Compound  Symmetry  Case  Theory  Remark  Result  expt.
In5As3S3  Pm  neutral In vacancy (next to 3 As and 1 S), 33-atom cell  r2SCAN+rVV10  doubtful: the moment doesn't fit the electron count, so bands are partly filled on this k-mesh  total magnetization of the cell 0.667 μB; highest spin moment of any atom 0.130 μB  -
InGeTe3  #162  -  rVV10  -  lowest zone-center optical phonon frequency (negative if imaginary) 19.27 cm^-1  -
VTa5CN5  #156  C_N^{0} (site 1 of 5), 48-atom cell, from the pure elements  PET-MAD-S 1.6 (machine-learned potential)  -  E_f 1.5 eV  -
VWO4 (110)  #109  9.4 Å film  DFT (PBEsol)  -  electronic DOS in a window of about ±0.2 eV centered on the Fermi energy 0.374 states/eV per atom  -
Ruddlesden-Popper SnBa2O4 (100)  #139  6.2 Å film  r2SCAN meta-GGA  -  ionization potential 4.0 eV  -
Fe5Si3  P63/mcm  -  DFT-LDA  -  electronic DOS in a window of about ±0.4 eV centered on the Fermi energy 1.047 states/eV per atom; spin polarization near the Fermi level -28.29 %; highest spin moment of any atom 1.614 μB  ordered moment = 1.55 μB (D8_8 (Mn5Si3 type), for Fe, 0 K, 6g site)
In5Co2Zr2Hf2  #10  Zr_i^{0}, 33-atom cell, from the pure elements  DFT (PBEsol)  doubtful: a label or description may not fit the structure that was computed  E_f 2.7 eV  -
Ir3Rh  -  (111) film, about 9 Å thick, with Zr for the outermost Rh  HISS  -  calculated energy band gap 0.0 eV  -
Hg2GePbP4  #82  -  MACE-MPA-0 (machine-learned potential)  -  c44 16.95 GPa; Poisson's ratio νH in the Hill approximation 0.368; polycrystalline longitudinal sound velocity 3.361 km s⁻¹; polycrystalline transverse sound velocity 1.535 km s⁻¹; Debye temperature ΘD from the average sound velocity 175.1 K  -
Mn3CrV4  #123  Mo_Cr, 1 in 4  DFT (PBEsol)  doubtful: the average over energy may be far from the value at the Fermi level itself, and can even change the other way  electronic DOS in a window of about ±0.4 eV centered on the Fermi energy 0.590 states/eV per atom  -
Al₆C₃N₂  R3̄m, No. 166  Bi substitutional on Al (next to 3 C), 1 in 18  DFT (PBEsol)  -  ΔE_sub 6.1 eV  -
Mg2CdSe3  Cc  -  DFT (PBEsol)  -  atomic volume 27 A^3/atom  -
ordered Sn0.8Ge0.2Te (100)  #79  14.7 Å film  HSE12  -  ionization potential 4.5 eV  -
Ir3InAl2  P4/mmm  (110) surface, 10.5 Å film  HSE06 hybrid DFT  -  electronic DOS in a window of about ±0.2 eV centered on the Fermi energy 0.365 states/eV per atom  -
VGe (001)  #198  7.2 Å film  DFT (PBEsol)  -  electronic DOS in a window of about ±0.2 eV centered on the Fermi energy 0.760 states/eV per atom  -
Pt2B (10-11)  #194  9.8 Å film  r2SCAN meta-GGA  -  work function Φ 5.2 eV  -